Computed values

At the HSE06 level, a substitutional Y impurity at the Sc site (9-fold site) in Sc4N2Te3 [Pnma, #62] (1 out of 16) (remark: doubtful: it includes the strain energy of another functional's geometry) shows an energy of substitution of -0.11 eV.